Calculated properties

1. Ga2InSb3 (space group P3m1, no. 156): DFT-LDA bulk modulus K 52 GPa